Calculated properties

compound & functional & shortest adatom–Ag bond length at the global-minimum site [Å] & had at the global-minimum site (zero at the clean surface's outermost atom) [Å] & QTAIM (Bader) charge at the minimum-energy site [e] & unsigned Hirshfeld spin moment of the adatom in its ground-state adsorption site [μB] \\
\hline
single Cu adatom on the Ag(100) surface & r2SCAN+rVV10 & 2.53 & 1.42 & 0.04 & 0.00 \\